Computed values

Q: What does r²SCAN give for B4Mo4Ru in C2/m?
A: The cell volume per atom is 11 Å³ per atom.